{"formula": "CaHOF", "sg": "Pmn21, orthorhombic", "case": "(010) face, 11.1 Å slab", "xc": "DFT (PBEsol)", "calculated band gap [eV]": 5.02}
{"formula": "MgPd2Ga", "sg": "Fm-3m", "case": "(110) surface, 4.4 Å film", "xc": "DFT (PBEsol)", "calculated band gap [eV]": 0.00}
{"formula": "Ni2GeS4", "sg": "Fd-3m", "xc": "DFT-LDA", "calculated band gap [eV]": 0.00}
{"formula": "Sn3Ge2Si", "sg": "I-4m2, tetragonal", "case": "(100) face, H-passivated thin film, t = 6.5 Å", "xc": "HSEsol", "calculated band gap [eV]": 1.72}
{"formula": "B2PAs", "sg": "I-42d", "xc": "r2SCAN meta-GGA", "calculated band gap [eV]": 1.36}
{"formula": "HfNb3C2N2", "sg": "Cm, monoclinic", "case": "(010) face, 7.7 Å slab", "xc": "HSE06 hybrid DFT", "calculated band gap [eV]": 0.00}
{"formula": "BeCd2Hg2S5", "sg": "P1, triclinic", "xc": "GW (G₀W₀@PBEsol)", "calculated band gap [eV]": 1.57}
{"formula": "Zr2TiGa2", "sg": "P4/mbm, tetragonal", "case": "(101) face, 6.6 Å slab", "xc": "r2SCAN meta-GGA", "remark": "doubtful", "calculated band gap [eV]": 0.00}
{"formula": "Sc2HfGe2", "sg": "P4/mbm, tetragonal", "case": "(100) face, 3.6 Å slab", "xc": "HSEsol", "calculated band gap [eV]": 0.00}
{"formula": "SrPdSb", "sg": "I41md, tetragonal", "case": "(100) face, 4.5 Å slab", "xc": "HSE06 hybrid DFT", "calculated band gap [eV]": 0.00}
{"formula": "LaPtPdIn", "case": "(10-10) surface slab, film thickness ~8 Å", "xc": "rev-vdW-DF2", "calculated band gap [eV]": 0.00}
{"formula": "MgYAuAg", "sg": "F-43m, cubic", "case": "(110) face, 7.3 Å slab", "xc": "HSE12+SOC", "calculated band gap [eV]": 0.00}
{"formula": "Rh3CoGa4", "sg": "P4/mmm, tetragonal", "case": "(110) face, 10.5 Å slab", "xc": "HSE06 hybrid DFT", "calculated band gap [eV]": 0.00}
{"formula": "Sr3CoC3N3", "sg": "P63/m", "case": "(0001) surface, 10.7 Å film", "xc": "r²SCAN+rVV10", "calculated band gap [eV]": 0.49}
{"formula": "AuBi", "sg": "Fddd, orthorhombic", "case": "(010) face, 9.1 Å slab", "xc": "HISS", "calculated band gap [eV]": 0.00}
{"formula": "Ag3GaAl2", "sg": "Pmmn", "case": "(010) surface, 17.5 Å film", "xc": "HSE06 hybrid DFT", "calculated band gap [eV]": 0.00}
{"formula": "CoPS", "sg": "P21/c, monoclinic", "case": "(100) face, 10.7 Å slab", "xc": "HSE06 hybrid DFT", "calculated band gap [eV]": 1.27, "experimental value": "bulk CoPS (pyrite-type derivative, tetragonal): band gap = 0.4 eV (298 K)"}
{"formula": "Sc2SbTe", "sg": "R-3m, rhombohedral", "case": "(11-20) face, 6.2 Å slab", "xc": "HISS", "calculated band gap [eV]": 0.00}
{"formula": "Cr2Mn", "sg": "P-3m1, trigonal", "case": "(10-11) face, 9.9 Å slab", "xc": "HISS", "calculated band gap [eV]": 0.00}
{"formula": "Y6N5F", "case": "(010) film, about 10 Å thick ({110} on the underlying cubic axes), with In for the outermost Y", "xc": "mBEEF", "calculated band gap [eV]": 0.00}
{"formula": "GeSi5", "sg": "R32, rhombohedral", "case": "(0001) face, H-passivated thin film, t = 12.7 Å", "xc": "HSE06 hybrid DFT", "calculated band gap [eV]": 1.27}
{"formula": "Ba2Sr2P2O", "sg": "I4/mmm, tetragonal", "xc": "sX-LDA", "calculated band gap [eV]": 0.87}
{"formula": "SiGe", "sg": "C2/m, monoclinic", "case": "(001) face, H-passivated thin film, t = 20.1 Å", "xc": "HSE06@PBE", "remark": "doubtful: the cell's symmetry or starting geometry may have kept it from a lower structure", "calculated band gap [eV]": 1.34, "experimental value": "Si0.5Ge0.5 (alloy, amorphous): optical gap = 1.45 eV (film, hydrogenated a-Si,Ge:H, about 50 at.% Ge, glow discharge, Tauc plot)"}
{"formula": "TaNbVW", "sg": "F-43m, cubic", "case": "(110) face, 11.2 Å slab", "xc": "HISS+SOC", "calculated band gap [eV]": 0.00}